## FeB-type TiSi in Pnma, +0.5% biaxial strain in the (001) plane
MGGAC results
density of states within about 0.2 eV of the Fermi level: 0.261 states/eV per atom